## tetragonal NiIr4 (I4/m)
r2SCAN results
site moments (Ni): 0.71 μB
site moments (Ir): 0.13 μB

## trigonal Mg6PdAu2 (P-3m1)
r2SCAN results
states at Fermi level with spin-orbit coupling: 0.30 per eV per atom